First-principles data

ordered ZnS$_{0.5}$Te$_{0.5}$ (P-4m2, No. 115), biaxial ε$_{∥}$ = +3%, (001) plane
functional: DFT (PBEsol)
perpendicular strain ε$_{⊥}$ along the (001) normal: -3.689 %

rutile ZnF$_{2}$ (P4$_{2}$/mnm, No. 136), biaxial ε$_{∥}$ = +2%, (001) plane
functional: DFT (PBEsol)
perpendicular strain ε$_{⊥}$ along the (001) normal: -1.778 %